A P substitutional on Ge (P_Ge) (site 3 of 5) in Ge5Si2C [Pm] (1/20 substitution) was studied in DFT (r2SCAN), where its substitution energy E_sub equals 0.8 eV. Within BLYP, a vanadium substitutional on Y in fergusonite YNbO4 [C2/c] (1/8 substitution) (remark: doubtful: it includes the strain energy of another functional's geometry) is found to have a substitution energy E_sub of 5.6 eV. Within SevenNet-l3i5 (machine-learned potential), an Ir substitutional on Au (Ir_Au) in A15 Ti3Au (1/8 substitution) is found to have a substitution energy E_sub of -0.9 eV. A Si substitutional on Cu (Si_Cu) in stannite Cu2HgSnTe4 (1/8 substitution) was studied in DFT (r2SCAN) (remark: doubtful), where its substitution energy E_sub equals 2.4 eV. Within r²SCAN+SOC, a vanadium substitutional on Si (10-fold site) in Nb5Si3 [Fmmm] (1/12 substitution) (remark: doubtful: it includes the strain energy of another functional's geometry) is found to have a substitution energy E_sub of 3.0 eV. Within DFT (PBEsol), Al substituting for Fe (site 1 of 2) in alpha-FeMoO4 [C2/m] (1 in 4) is found to have a substitution energy E_sub of -4.0 eV. Within r²SCAN+D3(BJ), a Si substitutional on Ga (Si_Ga) (5-fold site) in SrPtGa3 [C2/c] (1/18 substitution) is found to have a substitution energy E_sub of -0.1 eV. Within PBEsol+D3, an Ag substitutional on Hg (Ag_Hg) in Mg2HgSe3 [Cc] (1/6 substitution) (remark: doubtful: it includes the strain energy of another functional's geometry) is found to have a substitution energy E_sub of 1.4 eV. Within MACE-MPA-0 (machine-learned potential), B substituting for C in Ni3ZnC [Pm-3m] (1 in 8) is found to have a substitution energy E_sub of -0.6 eV. A Cl substitutional on O (Cl_O) (site 3 of 3) in KBa3Nb4O12 [P4/mmm] (1/24 substitution) was studied in SevenNet-0 (machine-learned potential), where its substitution energy E_sub equals 3.5 eV. A Na substitutional on Cd (Na_Cd) in AgCdAlTe3 [Cm] (1/6 substitution) was studied in DFT (r2SCAN), where its substitution energy E_sub equals -0.2 eV. Within DFT (r2SCAN), a Pt substitutional on Ge (Pt_Ge) in orthorhombic perovskite ZnGeO3 (1/8 substitution) is found to have a substitution energy E_sub of 3.7 eV. Within hybrid DFT (HSE06), a Pb substitutional on Mg (Pb_Mg) (site 2 of 3) in SrMg9Y2 [C2/m] (1/27 substitution) (remark: doubtful: it includes the strain energy of another functional's geometry) is found to have a substitution energy E_sub of -0.8 eV. Within SOGGA, Hf substituting for Mg in chalcopyrite MgSiP2 [I-42d] (1 in 10) is found to have a substitution energy E_sub of 1.6 eV. Within HSE06+D3(BJ), a Br substitutional on Se (Br_Se) (next to 6 Bi) in Bi5SbSe2Te7 [P1] (1/4 substitution) (remark: doubtful) is found to have a substitution energy E_sub of 0.1 eV. Within DFT (PBEsol), a Sn substitutional on Nb (Sn_Nb) in NbTe4 [C2/c] (1/6 substitution) is found to have a substitution energy E_sub of 2.3 eV. A Sb substitutional on Sn (Sb_Sn) in Pb4SnS4Se [C2] (1/5 substitution) was studied in optB86b-vdW (remark: doubtful: it includes the strain energy of another functional's geometry), where its substitution energy E_sub equals 1.2 eV. A Se substitutional on S (Se_S) (site 2 of 3) in Pb3SnS4 [Pmn21] (1/16 substitution) was studied in DFT (LDA) (remark: doubtful: it includes the strain energy of another functional's geometry), where its substitution energy E_sub equals 0.2 eV. A Pd substitutional on Ta (Pd_Ta) (site 1 of 2) in 6R-TaS2 [R3m] (1/8 substitution) was studied in rev-vdW-DF2 (remark: doubtful: it includes the strain energy of another functional's geometry), where its substitution energy E_sub equals 3.1 eV. Within r²SCAN+rVV10, an I substitutional on Se (I_Se) (next to 3 Zr) in ZrPtSe2Te2 [P3m1] (1/8 substitution) (remark: doubtful: it includes the strain energy of another functional's geometry) is found to have a substitution energy E_sub of 0.4 eV. A Nb substitutional on Ti (Nb_Ti) (site 3 of 3) in TiWCN [P3] (1/9 substitution) was studied in DFT (r2SCAN), where its substitution energy E_sub equals 0.2 eV. An Al substitutional on Si (Al_Si) (site 1 of 4) in Ge5Si4C [Imm2] (1/20 substitution) was studied in hybrid DFT (HSE06) (remark: doubtful: it includes the strain energy of another functional's geometry), where its substitution energy E_sub equals -0.2 eV. Within PET-OMat-S+D3(BJ) (machine-learned potential), a P substitutional on As (P_As) (next to 2 Al and 2 B) in Al3B2As5 [Cm] (1/25 substitution) is found to have a substitution energy E_sub of -0.3 eV. Te substituting for S in CdZn3S2Se2 [P-4m2] (1 in 8) was studied in DFT (LDA) (remark: doubtful: it includes the strain energy of another functional's geometry), where its substitution energy E_sub equals 1.1 eV.